{"compound": "monoclinic Mg4SnTe4Se", "space_group": "Cm, #8", "method": "DFT (r2SCAN)", "formation energy per atom [eV atom⁻¹]": -0.90}
{"compound": "hexagonal La3MnInS7", "space_group": "P63, #173", "method": "hybrid DFT (HSE06)", "remark": "not the ground state", "magnetization M [Bohr magnetons per atom]": 0.42}